{"formula": "NbRh4Al5", "sg": "No. 123", "xc": "MACE-MPA-0 (machine-learned potential)", "volume [Å³ per atom]": 14.1}
{"formula": "La3Zn2Sn", "sg": "No. 123", "xc": "SevenNet-l3i5 (machine-learned potential)", "remark": "without LO-TO splitting", "highest zone-center phonon frequency [cm⁻¹]": 114}
{"formula": "Al7Sb", "sg": "No. 187", "xc": "DFT-HSE06", "theoretical band gap [eV]": 0.00}
{"formula": "ordered Ta0.75Nb0.25W", "sg": "No. 25", "xc": "DFT-r2SCAN", "density [g/cm³]": 16.57, "mean distance to the nearest neighbour [Å]": 2.636, "lattice constant a [Å]": 5.158, "lattice constant b [Å]": 5.187, "lattice constant c [Å]": 5.137, "mean distance from the Nb site to its 14 nearest neighbours [Å]": 3.001}